[r2SCAN ΔSCF on r2SCAN+rVV10 geometries] adsorbate-free W (110) facet, C atom (in CH3Al; bonded to 3 H and Al) of the adsorbed product of the step AlMe2* → AlMe* + Me* (earlier: AlMe3 monomer dissociates at its bond to Me), coverage 0.88 per nm² (remark: not checked against measurements; the product may have lower forms): initial-state part of the C 1s shift (relative to C bonded to 3 H and Al in gaseous AlMe3, after adding the adsorbate-free surface's work function) = 0.94 eV
[rev-vdW-DF2] alpha-phase Al2O3 with a clean exposed (1-102) plane, ordered monolayer of the amine C18H39N (R-NH2 → RNH2*, R = octadecyl) (remark: not checked against measurements; a small difference, which magnifies errors): energy change per molecule added on taking the packing density from 2.74 to 4.11 per nm² (negative if energy is released) = -3.4 eV
[r2SCAN+rVV10//rev-vdW-DF2] SiHI2 adsorbed on Si-terminated C54-TiSi2(111) precovered with 8.8 Si per nm², 1.36 nm² cell (remark: the same calculation in rev-vdW-DF2 missed its lab check on clean surfaces): E_form (ref. HI(g), SiH4(g), H2(g)) = -2.42 eV, ΔE_ads relative to the clean surface (positive = weaker adsorption) = 0.04 eV
[r2SCAN on r2SCAN+rVV10 geometries] NH2/H-terminated AlN(10-10) (one NH2 on each top-layer Al, one H on each top-layer N), adsorbed product of the step N-AlEt2* + N2H4 → N-AlEt(NHNH2)* + C2H6 (earlier: AlEt3 monomer binds at N-H and loses Et as C2H6), coverage 1.08 per nm² (remark: the product may have lower forms): change in vacuum level on adsorption (after minus before) = 0.11 eV
[DFT (PBEsol)] H-terminated Si(100)-(2×1) (one H per dimer atom), band of the bend of CH bonded to two C and Ru (mixed with the C-C stretch of CH bonded to two C and Ru; wag of CH2 bonded to two C; the highest in wavenumber of 5 such; one mode per cell) at the reacting site after the step Si-H* + Ru(EtCp)(dmpd) → Si-Ru(EtCp)* + Hdmpd (dmpd = 2,4-dimethylpentadienyl), 1.2 nm² cell (remark: the product may have lower forms): harmonic frequency ω = 1289 cm⁻¹
[RPBE//rev-vdW-DF2] reaction Ru(cymene)(tmm)* → Ru(cyclo[C(C(CH3)2)CHCHC(CH3)CHCH])(tmm)* + H* on Ru(0001) precovered with 7.5 NH per nm², 1.59 nm² cell, cymene: p-cymene, tmm: trimethylenemethane (remark: the layer has a lower arrangement that the search missed; the reactant is unbound in this method, so this means little): activation energy from the adsorbed reactant = 2.85 eV
[r2SCAN meta-GGA] cubic Y2O3, Ca substitutional on Y paired with a N substitutional on O, charge +2, C1 symmetry, atom: the defect's N, with 1 O, 1 Ca and 2 Y as neighbours: maximum eigenvalue of the atom's 3×3 on-site Hessian block (all other atoms frozen) = 55.5 eV/Å², second-largest eigenvalue of the single-atom Hessian (all other atoms frozen) = 5.05 eV/Å², smallest eigenvalue of the on-site force-constant matrix with all other atoms held fixed = 1.95 eV/Å²
[HSE06 hybrid DFT] hexagonal GaN, Ru substitutional on Ga, charge +2, spin 1/2, about Cs symmetry, nucleus: Ga with 4 N at 1.92 to 2.07 Å, 3.19 Å from the atom with the most spin: ⁶⁹Ga quadrupole coupling constant = 38.8 MHz, nuclear quadrupole coupling asymmetry η = 0.17, Voronoi spin population of the atom = 0.013 electrons, s-orbital spin population in the atom's PAW sphere = 0.002 electrons, l = 1 component of the spin population in the atom's PAW sphere = 0.011 electrons, atomic d spin population ρ_d (PAW sphere) = 0.002 electrons
[r2SCAN on HSE06 geometries] 4H-SiC (P63mc), Au interstitial defect, 4H polytype, charge +2, spin 1/2, about Cs symmetry, nucleus: C with 3 Si at 1.83 to 1.84 Å and 1 Au at 2.10 Å, with the most spin: Voronoi spin population of the atom = 0.333 electrons
[HSE06 hybrid DFT] baddeleyite-type HfO2, La substitutional on Hf paired with a F interstitial defect, in its lowest form at each charge (remark: not checked against measurements): variation in defect formation energy with Fermi level at the top of the valence band, charge state -2, isotropic volume change of -1.5% = 350 meV, variation in defect formation energy with Fermi level at the top of the valence band, charge state -2, isotropic volume change of +1.5% = -307 meV, strain-induced shift in formation energy under -2% in-plane biaxial strain on (001), q = -2, E_F = E_VBM = 610 meV, strain-induced shift in formation energy under +2% in-plane biaxial strain on (001), q = -2, E_F = E_VBM = -501 meV, change in defect formation energy at -1% strain under uniaxial stress along [100], charge state -2, Fermi level at the VBM = 127 meV, change in defect formation energy at +1% strain under uniaxial stress along [100], charge state -2, Fermi level at the VBM = -124 meV
[r2SCAN+rVV10] polar orthorhombic (Pca21) ZrO2 with Ca on 6.25% of the cation sites and Nb on 12.5% of the cation sites, stress-free, one quasi-random Zr26Nb4Ca2O64 cell, uniform polarization reversal with oxygen crossing the cation planes, through Pbcm: average volume per cation in the transition-state structure = 33.19 Å3, calculated bandgap energy (at the transition state) = 3.3 eV
[ωB97M-V//ωB97X-D3(BJ)] gaseous RuH(PF3)4: ground-state spin multiplicity (2S+1) = 2
[DD-RSH-CAM] ordered inverse spinel Zn2SnO4 (P4122), Na substitutional on Sn (remark: this charge state isn't settled): minimum Na–O interatomic distance in charge state -1 = 2.17 angstrom, off-centre displacement of the Na atom at charge -1 = 0.25 angstrom, minimum Na–O interatomic distance in charge state -2 = 2.21 angstrom, off-centre displacement of the Na atom at charge -2 = 0.07 angstrom, minimum Na–O interatomic distance in charge state -3 = 2.23 angstrom, off-centre displacement of the Na atom at charge -3 = 0.05 angstrom
[DD-r2SCAN] CuAu-I ordered In0.5Ga0.5As (P-4m2), Ag substitutional on Ga, net spin 1 μB at charge -1 and 0 μB at charge -2 (remark: from an extrapolated curve; such barriers missed their lab check, and real ones can be far lower): height of the crossing point above the initial-state minimum in the configuration coordinate diagram, hole capture at q = -2 = 0.65 eV
[r2SCAN meta-GGA] MgAl2O4 (Fd-3m), spinel structure, in tension along [110], other stresses relaxed (remark: on a k-mesh that may miss the band edges): calculated band-gap energy at 0% tensile elongation = 6.23 eV, calculated band-gap energy at 1% tensile elongation = 6.14 eV, calculated band-gap energy at 2.5% tensile elongation = 6.02 eV, calculated band-gap energy at 5% tensile elongation = 5.79 eV, calculated band-gap energy at 7.5% tensile elongation = 5.59 eV, calculated band-gap energy at 10% tensile elongation = 5.42 eV
[HSE06 hybrid DFT] interstitial H in amorphous Ga-Sn-Zn oxide (Ga:Sn:Zn = 1:2:4), mean over sites (remark: a learned potential made the glass; not checked against measurements): energy of a hydroxyl with two nearby trapped electrons relative to the hydride in charge state -1 = -1.11 eV